Calculated properties

Task: estimate the SevenNet-l3i5+D3(BJ) (machine-learned potential) result for tetradymite-type Sb2SeTe2 (R-3m, rhombohedral) (shear strain of +2.25% between the [11-20] and [0001] directions).
Answer: energy relative to the unstrained cell 1.073 meV/atom and shear stress 0.517 GPa

Task: estimate the mBJ result for SrTi2SnO6 (P4/mmm) (at 4.5 GPa).
Answer: calculated smallest direct gap 1.882 eV

Q: What does PBEsol give for ordered Ta0.5Nb0.5Co2 (R-3m, rhombohedral) (+4.5% biaxial strain in (0001), no Poisson relaxation) (remark: doubtful)?
A: The energy relative to the unstrained cell is 81.41 meV/atom.

Q: What does PBE give for Sn2Al (I4/mmm, tetragonal) (with the lattice vectors of In2Al)?
A: The mean distance to the nearest neighbour is 3.094 Å and the mean distance from the Sn site to its 12 nearest neighbours is 3.291 Å.

Q: What does PBE give for monoclinic hafnium(IV) oxide (P2_1/c, monoclinic) (+1.5% strain applied along the [100] axis) (remark: doubtful)?
A: The shortest distance from O to its first shell of neighbours is 2.066 Å.

Task: estimate the GFN1-xTB (tight binding) result for Al3PAs2 (Cm, monoclinic).
Answer: volume 21.5 Å³/atom

Q: What does MACE-MPA-0 (machine-learned potential) give for Hf3TiCN3 (P4mm, tetragonal) ((110)-plane biaxial strain: -1%)?
A: The energy relative to the unstrained cell is 4.373 meV/atom and the mean in-plane stress, positive in tension is -6.312 GPa.

Q: What does AM05+U give for Hf2ZrTiO8 (P-4m2, tetragonal) (pressure: 1.5 GPa)?
A: The volume is 10.6 Å³/atom.